DFT results

| compound | case | functional | Co-N distance (bond that the reaction breaks) [Å] | Co-N Mayer bond order (bond that the reaction breaks) | H-Si distance (bond that the reaction breaks) [Å] | H-Si Mayer bond order (bond that the reaction breaks) | Co-Si distance (bond that the reaction forms) [Å] | Co-Si Mayer bond order (bond that the reaction forms) |
|---|---|---|---|---|---|---|---|---|
| product complex of the gas-phase silylation Co(Me-amd)2 + SiH4 → Co(Me-amd)(SiH3) + HMe-amd | quartet; HMe-amd: N,N'-dimethylacetamidine, Me-amd: N,N'-dimethylacetamidinate | ωB97X-D3(BJ) | 2.06 | 0.49 | 2.52 | 0.10 | 2.43 | 0.85 |